DFT results

According to PET-OMat-S (machine-learned potential), BiHg₂BaSb (P2₁/m, No. 11) has a compression modulus of 33 GPa.

According to SevenNet-0 (machine-learned potential), InLi₂CuF₆ (R3, No. 146) has a compression modulus of 47 GPa.

At the PET-OMAD-S (machine-learned potential) level, K₂TeI₂Br₂ (Pmmn, No. 59) shows a compression modulus of 12 GPa.

At the PET-OMat-S (machine-learned potential) level, Sn₄TiZr₄Sc (P4/m, No. 83) shows a compression modulus of 99 GPa.